Within PBEsol, Lu substituting for Gd in GdIr2 in Fd-3m (1 in 8) is found to have an electronic density of states near the Fermi level (within about 0.4 eV) of 0.782 states/eV per atom, a spin polarization around the Fermi energy of 0.99 %, a M_tot per cell of 49.04 μB and a largest local magnetic moment (spin contribution) of 7.012 μB.
Within r²SCAN, Ga incorporated on the Sn sublattice (Ga_{Sn}) (7-fold site) in cubic Co-Sn compound Co₃Sn₇ in #229 (site fraction 1/28) is found to have an electronic density of states near the Fermi level (within about 0.4 eV) of 0.389 states/eV per atom.
Within HSE12s, Ti6VMoC4 in R3m is found to have an electronic density of states near the Fermi level (within about 0.4 eV) of 0.549 states/eV per atom.
Within optB88-vdW, Na incorporated on the Si sublattice (Na_{Si}) in fluorite-type CoSi₂ (site fraction 1/16) is found to have an electronic density of states near the Fermi level (within about 0.4 eV) of 0.454 states/eV per atom.
Within PBEsol, a neutral Al vacancy (next to 4 Al, 2 Cu, 6 Ni and 2 Ti) in TiNi2CuAl2 in Amm2 (24-atom cell) is found to have an electronic density of states near the Fermi level (within about 0.4 eV) of 0.648 states/eV per atom.
Au incorporated on the Si sublattice (Au_{Si}) in monoclinic Pt₃Si (site fraction 1/8) was studied in MGGAC, where its electronic density of states near the Fermi level (within about 0.4 eV) equals 0.436 states/eV per atom.
A neutral In monovacancy (V_{In}) in tetragonal Sc-In compound ScIn in #123 (32-atom simulation cell) was studied in HSE06, where its electronic density of states near the Fermi level (within about 0.4 eV) equals 0.678 states/eV per atom.
Within r²SCAN, orthorhombic lanthanum rhodium boride (La₂Rh₅B₄) in #69 is found to have an electronic density of states near the Fermi level (within about 0.4 eV) of 0.324 states/eV per atom.
monoclinic C₂SiSn₅ in #6 was studied in r²SCAN, where its electronic density of states near the Fermi level (within about 0.4 eV) equals 0.265 states/eV per atom.
A neutral Fr monovacancy (V_{Fr}) in cubic francium mercury fluoride (Fr₂HgF₆) in #225 (36-atom simulation cell) was studied in r²SCAN (remark: doubtful: the average over energy may be far from the value at the Fermi level itself, and can even change the other way), where its electronic density of states near the Fermi level (within about 0.4 eV) equals 0.635 states/eV per atom.
Within r²SCAN, Ag incorporated on the Ir sublattice (Ag_{Ir}) (site 2 of 2) in tetragonal W-Fe-Ir compound WFeIr₆ in #123 (site fraction 1/24) is found to have an electronic density of states near the Fermi level (within about 0.4 eV) of 0.591 states/eV per atom, a M_tot per cell of 0.000 μB and a largest local magnetic moment (spin contribution) of 3.441 μB.
Within HSE06, a neutral Au monovacancy (V_{Au}) in hexagonal strontium gold silicide (SrAuSi) in #194 (24-atom simulation cell) is found to have an electronic density of states near the Fermi level (within about 0.4 eV) of 0.525 states/eV per atom.
L11 CuPt was studied in WC, where its electronic density of states near the Fermi level (within about 0.4 eV) equals 0.559 states/eV per atom.
Within PBEsol, a neutral Y vacancy (next to 5 Se and 1 Zn) in Y4ZnSe3 in I4/mmm (32-atom cell) is found to have an electronic density of states near the Fermi level (within about 0.4 eV) of 0.544 states/eV per atom.
Within PBEsol, monoclinic nickel copper telluride (NiCuTe₄) in #10 is found to have an electronic density of states near the Fermi level (within about 0.4 eV) of 0.578 states/eV per atom.
tetragonal Hf-Ru-Fe compound Hf₃Ru₄Fe in #123 was studied in PBEsol, where its electronic density of states near the Fermi level (within about 0.4 eV) equals 0.461 states/eV per atom, its spin polarization around the Fermi energy equals 4.38 % and its largest local magnetic moment (spin contribution) equals 3.168 μB.
Ga substituting for Ge in LaMnGe in P4/nmm (1 in 8) was studied in PBEsol (remark: doubtful: it relaxed to a cell whose proportions differ from the given one's by over 8%), where its electronic density of states near the Fermi level (within about 0.4 eV) equals 0.944 states/eV per atom, its spin polarization around the Fermi energy equals -43.09 %, its M_tot per cell equals 15.15 μB and its largest local magnetic moment (spin contribution) equals 2.091 μB.
Within BLYP, hexagonal Zr-Rh-Cu-Al compound Zr₃RhCu₂Al₃ in #189 (remark: doubtful: the average over energy may be far from the value at the Fermi level itself, and can even change the other way) is found to have an electronic density of states near the Fermi level (within about 0.4 eV) of 0.773 states/eV per atom.
Within rVV10, a neutral Ge-on-Se antisite defect (Ge_{Se}) (site 2 of 4) in rhombohedral GeSc₂Se₄ in #160 (28-atom simulation cell) is found to have an electronic density of states near the Fermi level (within about 0.4 eV) of 0.327 states/eV per atom.
Within r2SCAN+rVV10, As incorporated on the Sb sublattice (As_{Sb}) in tetragonal nickel zinc antimonide (Ni₉Zn₂Sb) in #123 (site fraction 1/4) is found to have an electronic density of states near the Fermi level (within about 0.4 eV) of 0.745 states/eV per atom, a spin polarization around the Fermi energy of -46.29 %, a M_tot per cell of 11.91 μB and a largest local magnetic moment (spin contribution) of 0.538 μB.
Within HSE06, a neutral Ag-on-Sr antisite (next to 3 Ag) in Sr7Pd2Ag2 in Imm2 (33-atom cell) is found to have an electronic density of states near the Fermi level (within about 0.4 eV) of 0.480 states/eV per atom.
Within r2SCAN-L, Al incorporated on the Si sublattice (Al_{Si}) in rhombohedral tantalum nickel silicide (TaNiSi) in #166 (site fraction 1/8) is found to have an electronic density of states near the Fermi level (within about 0.4 eV) of 0.564 states/eV per atom.
Within HSE06, a neutral C monovacancy (V_{C}) (site 3 of 4) in rhombohedral hafnium zirconium carbide (Hf₂Zr₅C₇) in #166 (42-atom simulation cell) is found to have an electronic density of states near the Fermi level (within about 0.4 eV) of 0.108 states/eV per atom.
Within r²SCAN, a neutral O monovacancy (V_{O}) in trigonal ruthenium bismuth oxide (Ru₂BiO₆) in #162 (27-atom simulation cell) is found to have an electronic density of states near the Fermi level (within about 0.4 eV) of 0.669 states/eV per atom.
Within r²SCAN, monoclinic Hf-Co-Zn compound HfCoZn in #11 is found to have an electronic density of states near the Fermi level (within about 0.4 eV) of 0.516 states/eV per atom.
Si substituting for C in Hf3AlCN in P-3m1 (1 in 8) was studied in HSE06 (remark: doubtful: the average over energy may be far from the value at the Fermi level itself, and can even change the other way), where its electronic density of states near the Fermi level (within about 0.4 eV) equals 0.292 states/eV per atom.
A neutral Pd-on-Bi antisite defect (Pd_{Bi}) (site 3 of 3) in tetragonal Sr-Pd-Ag-Bi compound Sr₂Pd₃AgBi₄ in #115 (30-atom simulation cell) was studied in r2SCAN+D3(BJ)-ATM+SOC, where its electronic density of states near the Fermi level (within about 0.4 eV) equals 0.478 states/eV per atom.
Within HSE06, cubic manganese indium cobalt silicide (Mn₈InCo₁₅Si₈) in #216 is found to have an electronic density of states near the Fermi level (within about 0.4 eV) of 0.182 states/eV per atom, a spin polarization around the Fermi energy of 63.44 % and a largest local magnetic moment (spin contribution) of 3.590 μB.
Within r²SCAN, As incorporated on the P sublattice (As_{P}) in trigonal C₃N₃P₂Ti₈ in #164 (As doping level: 25%) is found to have an electronic density of states near the Fermi level (within about 0.4 eV) of 0.334 states/eV per atom.
Hf incorporated on the Sc sublattice (Hf_{Sc}) (next to 3 C) in trigonal CGaNSc₃ in #164 (site fraction 1/18) was studied in PBEsol, where its electronic density of states near the Fermi level (within about 0.4 eV) equals 0.582 states/eV per atom.
tetragonal Ba-Mg-Zn compound Ba₃Mg₄Zn₄ in #121 was studied in r2SCAN+SOC, where its electronic density of states near the Fermi level (within about 0.4 eV) equals 0.784 states/eV per atom.
Bi incorporated on the Pb sublattice (Bi_{Pb}) (site 2 of 2) in monoclinic lead selenide (Pb₆Se₅) in #12 (site fraction 1/18) was studied in r²SCAN (remark: doubtful: the cells may differ in a second way, such as a distortion that only some of them made, so their differences needn't come from the stated change), where its electronic density of states near the Fermi level (within about 0.4 eV) equals 0.216 states/eV per atom.